Computed values

## ZrVP (space group Pnma, no. 62), neutral vanadium vacancy, 24-atom cell
r2SCAN results
mean outward shift of the defect site's first shell of neighbours: 0.005 Å
largest shift of a host atom: 0.065 Å